DFT results

GaPSSe3 (P1), chlorine replacing sulfur (Cl_S), sublattice concentration 1/6 by HSE06 → lattice constant a 5.895 Å, lattice constant b 5.877 Å, lattice constant c 6.254 Å, mean distance from the doped site to its 2 nearest neighbours 2.591 Å, change in volume per atom 1.911 %
Ag2CdSiSSe3 (Cm), antimony replacing cadmium (Sb_Cd), sublattice concentration 1/4 by r2SCAN → lattice constant a 8.376 Å, lattice constant b 8.250 Å, lattice constant c 7.105 Å, mean distance from the doped site to its 4 nearest neighbours 2.787 Å, change in volume per atom 1.161 %
ZnMoO4, boron incorporated on the zinc sublattice in a sheet, substituted fraction x = 1/6 by r2SCAN → lattice constant a 4.749 Å, lattice constant b 4.790 Å, height between the outermost atoms 4.609 Å, mean distance from the doped site to its 4 nearest neighbours 1.738 Å, change in area per atom -1.348 %
Ba2AgO3 (Immm) by r2SCAN → lattice constant a 3.748 Å, lattice constant b 4.305 Å, lattice constant c 13.52 Å